First-principles data

formula  space group  functional  r2SCAN+SOC band gap [eV]
ScCuCaTeSe2  No. 63  r2SCAN + SOC  0.48